{"compound": "calcium palladium arsenide CaPd2As", "space_group": "Pnma", "method": "r2SCAN", "spin polarisation of the current, negative for the minority spin [%]": 0.00, "lowest plasma frequency of any direction [eV]": 1.80, "highest plasma frequency of any direction [eV]": 3.26, "resistivity times mean free path [10⁻¹⁶ Ω m²]": 28.2, "resistivity times mean free path, along the best axis [10⁻¹⁶ Ω m²]": 18.7, "resistivity times mean free path, along the worst axis [10⁻¹⁶ Ω m²]": 48.9}
{"compound": "thallium chromium telluride TlCr2Te4", "space_group": "C2/m", "method": "phonons alone in PBEsol, with the spins held in order, at 300 K", "phonon-limited resistivity at 300 K [μΩ cm]": 78.37, "phonon-limited mean free path of electrons at 300 K [nm]": 9.6}
{"compound": "yttrium aluminum carbide YAlC", "space_group": "Cmcm", "method": "linear response in r²SCAN", "electron-phonon coupling λ": 0.18}
{"compound": "CdInSbTe", "space_group": "Pmn21", "method": "r²SCAN+rVV10", "bulk modulus [GPa]": 44}
{"compound": "Sr3Ge2P4", "space_group": "P21/c", "method": "AMSET without the carriers' screening of phonons (r²SCAN's bands fitted to HSE06's, with spin-orbit coupling)", "share of polar phonons in the pure crystal's scattering of holes at 600 K [%]": 98, "ratio of the best axis's peak power factor with holes at 600 K by AMSET to the worst axis's at that doping": 3.2, "peak power factor with holes at 600 K by AMSET along the best axis [μW/(cm K²)]": 6.0, "conductivity with 10¹⁹ holes per cm³ at 600 K by AMSET [S/cm]": 16, "mobility with 10¹⁹ holes per cm³ at 600 K by AMSET [cm²/(V s)]": 10}
{"compound": "Ir3Si", "space_group": "I4/mcm", "method": "r2SCAN", "mean ε2 of the transitions between bands from 800 to 2500 nm": 37.9, "mean absorption of a small sphere in water from 700 to 1350 nm [μm² per μm³]": 3.2, "mean absorption of a small sphere in water from 400 to 700 nm [μm² per μm³]": 7.4}
{"compound": "gold thorium fluoride Au2ThF8", "space_group": "P-1", "system": "(01-1) facet", "method": "r²SCAN+rVV10", "surface energy [J/m2]": 0.23}
{"compound": "barium gallium fluoride BaGaF5", "space_group": "P212121", "system": "(001) facet", "method": "r2SCAN", "ionization energy [eV]": 7.89}
{"compound": "intermetallic Mg7Tl2", "space_group": "P-31m", "system": "(10-10) facet", "method": "r2SCAN", "surface energy [J/m2]": 0.61}
{"compound": "wurtsalt ZnZrN2", "method": "full matrix elements in PBEsol, on HSE06's bands", "hole mobility from full matrix elements [cm²/(V s)]": 110}
{"compound": "intermetallic Ca4RhIn", "space_group": "C2/c", "system": "(010) facet", "method": "r2SCAN", "surface energy [J/m2]": 0.55}
{"compound": "barium yttrium nickel oxide BaY2NiO5", "space_group": "Immm", "method": "r2SCAN", "shear modulus [GPa]": 76, "Young's modulus [GPa]": 195}